DFT results

HSE06 with spin–orbit coupling predicts that In0.0625Al0.75Ga0.1875As/AlAs on Al0.6875Ga0.3125As(001) has a conduction band offset E_c(AlAs) − E_c(In0.0625Al0.75Ga0.1875As) of -0.119 eV, a valence band offset E_v(In0.0625Al0.75Ga0.1875As) − E_v(AlAs) of 0.183 eV, a theoretical band gap E_g of In0.0625Al0.75Ga0.1875As of 1.923 eV and a theoretical band gap E_g of AlAs of 1.986 eV.
r²SCAN+rVV10 with HSE06 band edges gives trigonal InSiTe3 (0001) grown on tetragonal Ba2PbO4 (112) a valence band offset E_v(InSiTe3) − E_v(Ba2PbO4) of 1.36 eV and a conduction band offset E_c(InSiTe3) − E_c(Ba2PbO4) of -0.17 eV.
r²SCAN+rVV10 predicts that cubic Pd (111) on top of hexagonal Ti2AlC (0001) has a work of separation W_sep of 5.70 J/m^2, a minimum atom–atom distance between film and substrate of 2.38 Å and a contact potential difference (CPD) of 0.56 eV.
DFT-r2SCAN gives amorphous Hf1O1.71N0.19 on monolayer WS2 (remark: a learned potential made the glass; this method failed its lab check) a dielectric film density of 9.211 g/cc and an optical dielectric constant of the insulator of 4.431.